Calculated properties

When SrCuOS in Pm is calculated with r2SCAN, the mean density of states in a window of roughly ±0.4 eV centred on E_F is 0.304 states/eV per atom.
When undoped Si3N4 (amorphous) is measured, the band gap is 5.0 eV (stoichiometric). We ran PBE on a neutral N interstitial (N_{i}) in willemite-II trisilicon tetranitride (simulation box of 28 atoms) and found that its calculated widest DOS gap near the Fermi level E_F is 2.003 eV and its calculated E_LUMO − E_HOMO is 0.223 eV.
We ran EAM (force field) on Au2Cu3 in C2/m and found that its shear modulus (VRH average) is 47.70 GPa and its Young's modulus (Voigt–Reuss–Hill average) is 133.1 GPa.
We ran LDA on a ScInO3(0001) slab in R-3 (4.8 Å thin film) and found that its EA is 3.7 eV.